Computed values

crystal; symmetry; system; functional; remark; result; lab value
EuB2C; Pbam, No. 55; -; PBE+U; -; largest spin moment on one atom 6.680 μB; -
Co3Hf3Ge2Si; P-62m, No. 189; -; DFT (PBE); doubtful; largest spin moment on one atom 0.182 μB; -
Ta2MnO6; P4_2/mnm, No. 136; -; r2SCAN meta-GGA; -; largest spin moment on one atom 4.360 μB; -
Na2CoGeO4; Pmn21; -2% biaxial strain in the (100) plane; DFT (PBEsol); -; "largest spin moment on one atom 2.484 μB; energy relative to the unstrained cell 5.256 meV/atom; mean in-plane stress, positive in tension -2.984 GPa"; unstrained Na2CoGeO4 (phase not stated): ordered moment 3 μB (for Co, 1.2 K)
Mn3CaLi2O8; R-3m, No. 166; -; HSE06 hybrid DFT; -; largest spin moment on one atom 2.704 μB; -
Mn3P4O6F6; I-43m, No. 217; -; PBE+U; -; largest spin moment on one atom 4.660 μB; -
VHfO4; P-4m2, No. 115; -; DFT (PBE); -; largest spin moment on one atom 1.195 μB; -
Cr4ZnCoO8; F-43m, No. 216; -; DFT-LDA; -; largest spin moment on one atom 2.690 μB; -
VAsCl; -; two-dimensional crystal; DFT (PBEsol); -; largest spin moment on one atom 0.711 μB; -
BaFe4B; Pnma; -; DFT (PBE); -; largest spin moment on one atom 2.460 μB; -
FeMgF4; Cmmm, No. 65; ε_[001] = -0.75%, uniaxial; B3LYP; -; largest spin moment on one atom 3.732 μB; -
Ga2MnS4; I-4, No. 82; antiferromagnetic order between adjacent (001) planes; DFT (PBEsol); -; "largest spin moment on one atom 4.032 μB; energy relative to the ferromagnetic start -9.81 meV per Mn atom"; -
rutile-type FeF2; -; -; DFT (PBE); -; largest spin moment on one atom 3.512 μB; ordered moment 4 μB (for Fe, 23 K)
Na3MnCPO7; P21/m; +1% uniaxial strain along [001]; PBE+U; -; largest spin moment on one atom 4.639 μB; -
Pb3Rh9Eu3Ge2; P-62m, No. 189; -; PBE+U; -; largest spin moment on one atom 6.680 μB; -
MnCu2Nb2O8; C2/c; -; PBE+U; -; largest spin moment on one atom 4.590 μB; -
mawbyite (H2PbFe2As2O10); -; -; LAK; -; largest spin moment on one atom 4.213 μB; -
Ni2KF6; C2/c, No. 15; -; r2SCAN meta-GGA; -; largest spin moment on one atom 2.110 μB; -
MnMg3Te4; P-4m2, No. 115; +1.5% (001) biaxial strain; DFT (PBE); -; "largest spin moment on one atom 4.180 μB; energy relative to the unstrained cell 1.581 meV/atom; mean in-plane stress, positive in tension 0.508 GPa"; -
Rb2MnTe2; Ibam; -; r2SCAN meta-GGA; -; largest spin moment on one atom 4.377 μB; -
FeLiF4; P2_1/c, No. 14; -; PBE+U; -; largest spin moment on one atom 4.420 μB; -
MnCoTi2O6; R3; -; RPBE; not the ground state; largest spin moment on one atom 2.043 μB; -
Li3Ni4NbO8; C2/m; -; r2SCAN meta-GGA; -; largest spin moment on one atom 1.650 μB; -
Sn4Ni8Sr3; P6_3mc, No. 186; -; DFT (PBE); -; largest spin moment on one atom 0.000 μB; -